Cu2 Ge1 S2 Se2 Zn1 in Pmn21
functional: r²SCAN + spin-orbit coupling
remark: The undoped crystal's own electrons and holes change the coefficient by 10 μV/K or more up to 10¹⁸ per cm³ at 600 K and up to 10¹⁹ at 900 K, and the second set's often at heavier doping and lower temperature too. Those values, of which some even have their sign reversed, hang on the gap, and on giving electrons and holes the same relaxation time. r2SCAN usually makes a gap too narrow. HSE06 gives these bands a gap of 1.45 eV
undoped conductivity over relaxation time (a, 600 K): 0.011 ×10¹⁸ per Ω m s
undoped conductivity over relaxation time (a, 900 K): 0.15 ×10¹⁸ per Ω m s
undoped conductivity over relaxation time (b, 600 K): 0.0064 ×10¹⁸ per Ω m s
undoped conductivity over relaxation time (b, 900 K): 0.082 ×10¹⁸ per Ω m s
undoped conductivity over relaxation time (c, 600 K): 0.0080 ×10¹⁸ per Ω m s
undoped conductivity over relaxation time (c, 900 K): 0.10 ×10¹⁸ per Ω m s

laitakarite (Bi4Se3)
functional: HSE06 + spin-orbit coupling
undoped conductivity over relaxation time (a, 300 K): 42 ×10¹⁸ per Ω m s
undoped conductivity over relaxation time (a, 600 K): 42 ×10¹⁸ per Ω m s
undoped conductivity over relaxation time (a, 900 K): 45 ×10¹⁸ per Ω m s
undoped conductivity over relaxation time (c, 300 K): 19 ×10¹⁸ per Ω m s
undoped conductivity over relaxation time (c, 600 K): 19 ×10¹⁸ per Ω m s
undoped conductivity over relaxation time (c, 900 K): 19 ×10¹⁸ per Ω m s

SnTeSe4 in C2/m
functional: HSE06 + spin-orbit coupling
undoped conductivity over relaxation time (best conducting, 300 K): 0.00027 ×10¹⁸ per Ω m s
undoped conductivity over relaxation time (best conducting, 600 K): 0.087 ×10¹⁸ per Ω m s
undoped conductivity over relaxation time (best conducting, 900 K): 0.83 ×10¹⁸ per Ω m s
undoped conductivity over relaxation time (second, 300 K): 0.00025 ×10¹⁸ per Ω m s
undoped conductivity over relaxation time (second, 600 K): 0.077 ×10¹⁸ per Ω m s
undoped conductivity over relaxation time (second, 900 K): 0.73 ×10¹⁸ per Ω m s

Ge1 Se2 Sr1 in Pmc21
functional: r²SCAN + spin-orbit coupling
remark: The undoped crystal's own electrons and holes change the coefficient by 10 μV/K or more up to 10¹⁸ per cm³ at 900 K, and the second set's often at heavier doping and lower temperature too. Those values hang on the gap, and on giving electrons and holes the same relaxation time. r2SCAN usually makes a gap too narrow. HSE06 gives these bands a gap of 1.07 eV
undoped conductivity over relaxation time (600 K): 0.00091 ×10¹⁸ per Ω m s
undoped conductivity over relaxation time (900 K): 0.032 ×10¹⁸ per Ω m s

Ag2SiTe2Se in Cmc21
functional: HSE06 + spin-orbit coupling
undoped conductivity over relaxation time (600 K): 0.00016 ×10¹⁸ per Ω m s
undoped conductivity over relaxation time (900 K): 0.0078 ×10¹⁸ per Ω m s

Ag1 In1 Se1 Te1 in Cc
functional: HSE06 + spin-orbit coupling
undoped conductivity over relaxation time (600 K): 0.0010 ×10¹⁸ per Ω m s
undoped conductivity over relaxation time (900 K): 0.027 ×10¹⁸ per Ω m s

Ba-Sn compound BaSn2 in P-3m1
functional: HSE06 + spin-orbit coupling
undoped conductivity over relaxation time (a, 300 K): 8.0 ×10¹⁸ per Ω m s
undoped conductivity over relaxation time (a, 600 K): 17 ×10¹⁸ per Ω m s
undoped conductivity over relaxation time (a, 900 K): 26 ×10¹⁸ per Ω m s
undoped conductivity over relaxation time (c, 300 K): 3.0 ×10¹⁸ per Ω m s
undoped conductivity over relaxation time (c, 600 K): 5.8 ×10¹⁸ per Ω m s
undoped conductivity over relaxation time (c, 900 K): 9.2 ×10¹⁸ per Ω m s

magnesium tungsten nitride Mg3WN3 in Cmcm
functional: r²SCAN + spin-orbit coupling
remark: The undoped crystal's own electrons and holes change the coefficient by 10 μV/K or more up to 10²⁰ per cm³ at 300 K, up to 10²⁰ at 600 K and up to 10²¹ at 900 K, and the second set's often at heavier doping and lower temperature too. Those values, of which some even have their sign reversed, hang on the overlap, and on giving electrons and holes the same relaxation time. r2SCAN can close a real gap
undoped conductivity over relaxation time (300 K): 110 ×10¹⁸ per Ω m s
undoped conductivity over relaxation time (600 K): 110 ×10¹⁸ per Ω m s
undoped conductivity over relaxation time (900 K): 110 ×10¹⁸ per Ω m s

silver copper gallium oxide AgCuGa2O4 in P-6m2
functional: r²SCAN + spin-orbit coupling
remark: The undoped crystal's own electrons and holes change the coefficient by 10 μV/K or more up to 10¹⁹ per cm³ at 600 K and up to 10²⁰ at 900 K, and the second set's often at heavier doping and lower temperature too. Those values, of which some even have their sign reversed, hang on the gap, and on giving electrons and holes the same relaxation time. r2SCAN usually makes a gap too narrow. HSE06 gives these bands a gap of 1.64 eV
undoped conductivity over relaxation time (a, 600 K): 0.039 ×10¹⁸ per Ω m s
undoped conductivity over relaxation time (a, 900 K): 0.42 ×10¹⁸ per Ω m s
undoped conductivity over relaxation time (c, 600 K): 0.046 ×10¹⁸ per Ω m s
undoped conductivity over relaxation time (c, 900 K): 0.48 ×10¹⁸ per Ω m s

La1 O1 Se1 in Cmce
functional: HSE06 + spin-orbit coupling
undoped conductivity over relaxation time (a, 900 K): 6.7e-05 ×10¹⁸ per Ω m s
undoped conductivity over relaxation time (b, 900 K): 0.0085 ×10¹⁸ per Ω m s
undoped conductivity over relaxation time (c, 900 K): 0.0086 ×10¹⁸ per Ω m s

BiSiSe3 in R-3
functional: r²SCAN + spin-orbit coupling
remark: The undoped crystal's own electrons and holes change the coefficient by 10 μV/K or more up to 10¹⁸ per cm³ at 600 K and up to 10¹⁹ at 900 K, and the second set's often at heavier doping and lower temperature too. Those values hang on the gap, and on giving electrons and holes the same relaxation time. r2SCAN usually makes a gap too narrow. HSE06 gives these bands a gap of 0.72 eV
undoped conductivity over relaxation time (a, 300 K): 3.3e-05 ×10¹⁸ per Ω m s
undoped conductivity over relaxation time (a, 600 K): 0.017 ×10¹⁸ per Ω m s
undoped conductivity over relaxation time (a, 900 K): 0.17 ×10¹⁸ per Ω m s
undoped conductivity over relaxation time (c, 300 K): 2.4e-05 ×10¹⁸ per Ω m s
undoped conductivity over relaxation time (c, 600 K): 0.011 ×10¹⁸ per Ω m s
undoped conductivity over relaxation time (c, 900 K): 0.12 ×10¹⁸ per Ω m s

magnesium cadmium zinc oxide MgCdZn2O4 in I-42m
functional: r²SCAN + spin-orbit coupling
undoped conductivity over relaxation time (900 K): 0.0025 ×10¹⁸ per Ω m s

Cu2ZnTiS4 in I-42m
functional: HSE06 + spin-orbit coupling
undoped conductivity over relaxation time (a, 900 K): 0.00059 ×10¹⁸ per Ω m s
undoped conductivity over relaxation time (c, 900 K): 0.00012 ×10¹⁸ per Ω m s

ScSe2 in C2/m
functional: r²SCAN + spin-orbit coupling
remark: The undoped crystal's own electrons and holes change the coefficient by 10 μV/K or more up to 10¹⁹ per cm³ at 600 K and up to 10¹⁹ at 900 K, and the second set's often at heavier doping and lower temperature too. Those values hang on the gap, and on giving electrons and holes the same relaxation time. r2SCAN usually makes a gap too narrow. HSE06 gives these bands a gap of 0.87 eV
undoped conductivity over relaxation time (300 K): 0.0012 ×10¹⁸ per Ω m s
undoped conductivity over relaxation time (600 K): 0.14 ×10¹⁸ per Ω m s
undoped conductivity over relaxation time (900 K): 0.85 ×10¹⁸ per Ω m s

ZnSb2 in P21/c
functional: HSE06 + spin-orbit coupling
undoped conductivity over relaxation time (best conducting, 600 K): 0.0051 ×10¹⁸ per Ω m s
undoped conductivity over relaxation time (best conducting, 900 K): 0.14 ×10¹⁸ per Ω m s
undoped conductivity over relaxation time (second, 600 K): 0.0015 ×10¹⁸ per Ω m s
undoped conductivity over relaxation time (second, 900 K): 0.036 ×10¹⁸ per Ω m s
undoped conductivity over relaxation time (third, 600 K): 0.00052 ×10¹⁸ per Ω m s
undoped conductivity over relaxation time (third, 900 K): 0.013 ×10¹⁸ per Ω m s

potassium gold arsenide K5AuAs2 in P63/mmc
functional: HSE06 + spin-orbit coupling
undoped conductivity over relaxation time (600 K): 0.00065 ×10¹⁸ per Ω m s
undoped conductivity over relaxation time (900 K): 0.029 ×10¹⁸ per Ω m s

barium magnesium phosphide Ba2MgP2 in Ibam
functional: HSE06 + spin-orbit coupling
undoped conductivity over relaxation time (600 K): 1.5e-05 ×10¹⁸ per Ω m s
undoped conductivity over relaxation time (900 K): 0.0020 ×10¹⁸ per Ω m s

Bi3 Sb1 Te6 in R-3m
functional: r²SCAN + spin-orbit coupling
remark: The undoped crystal's own electrons and holes change the coefficient by 10 μV/K or more up to 10¹⁹ per cm³ at 300 K, up to 10²⁰ at 600 K and up to 10²⁰ at 900 K, and the second set's often at heavier doping and lower temperature too. Those values hang on the gap, and on giving electrons and holes the same relaxation time. r2SCAN usually makes a gap too narrow. HSE06 gives these bands a gap of 0.12 eV
undoped conductivity over relaxation time (300 K): 0.55 ×10¹⁸ per Ω m s
undoped conductivity over relaxation time (600 K): 3.5 ×10¹⁸ per Ω m s
undoped conductivity over relaxation time (900 K): 7.5 ×10¹⁸ per Ω m s

B2 C2 Mg1 in Pnnm
functional: r²SCAN + spin-orbit coupling
undoped conductivity over relaxation time (a, 900 K): 0.00088 ×10¹⁸ per Ω m s
undoped conductivity over relaxation time (b, 900 K): 0.00025 ×10¹⁸ per Ω m s
undoped conductivity over relaxation time (c, 900 K): 0.00069 ×10¹⁸ per Ω m s

barium lanthanum zinc sulfide BaLa2ZnS5 in I4/mcm
functional: r²SCAN + spin-orbit coupling
undoped conductivity over relaxation time (a, 900 K): 6.8e-05 ×10¹⁸ per Ω m s
undoped conductivity over relaxation time (c, 900 K): 3.4e-05 ×10¹⁸ per Ω m s

As1 S3 Sc1 in Pnma
functional: r²SCAN + spin-orbit coupling
remark: The undoped crystal's own electrons and holes change the coefficient by 10 μV/K or more up to 10¹⁸ per cm³ at 900 K, and the second set's often at heavier doping and lower temperature too. Those values hang on the gap, and on giving electrons and holes the same relaxation time. r2SCAN usually makes a gap too narrow. HSE06 gives these bands a gap of 1.58 eV
undoped conductivity over relaxation time (600 K): 0.00057 ×10¹⁸ per Ω m s
undoped conductivity over relaxation time (900 K): 0.028 ×10¹⁸ per Ω m s

Ag1 P3 Se6 in C2
functional: r²SCAN + spin-orbit coupling
remark: The undoped crystal's own electrons and holes change the coefficient by 10 μV/K or more up to 10¹⁸ per cm³ at 900 K, and the second set's often at heavier doping and lower temperature too. Those values hang on the gap, and on giving electrons and holes the same relaxation time. r2SCAN usually makes a gap too narrow. HSE06 gives these bands a gap of 1.38 eV
undoped conductivity over relaxation time (best conducting, 600 K): 0.00032 ×10¹⁸ per Ω m s
undoped conductivity over relaxation time (best conducting, 900 K): 0.016 ×10¹⁸ per Ω m s
undoped conductivity over relaxation time (second, 600 K): 0.00026 ×10¹⁸ per Ω m s
undoped conductivity over relaxation time (second, 900 K): 0.014 ×10¹⁸ per Ω m s
undoped conductivity over relaxation time (third, 600 K): 0.00016 ×10¹⁸ per Ω m s
undoped conductivity over relaxation time (third, 900 K): 0.0080 ×10¹⁸ per Ω m s

Al2CS in P-4m2
functional: HSE06 + spin-orbit coupling
undoped conductivity over relaxation time (a, 600 K): 3.3e-05 ×10¹⁸ per Ω m s
undoped conductivity over relaxation time (a, 900 K): 0.0036 ×10¹⁸ per Ω m s
undoped conductivity over relaxation time (c, 600 K): 3.8e-05 ×10¹⁸ per Ω m s
undoped conductivity over relaxation time (c, 900 K): 0.0037 ×10¹⁸ per Ω m s

Y2Ag2TeSe3 in Cm
functional: HSE06 + spin-orbit coupling
undoped conductivity over relaxation time (best conducting, 900 K): 0.00052 ×10¹⁸ per Ω m s
undoped conductivity over relaxation time (second, 900 K): 0.00042 ×10¹⁸ per Ω m s
undoped conductivity over relaxation time (third, 900 K): 0.00025 ×10¹⁸ per Ω m s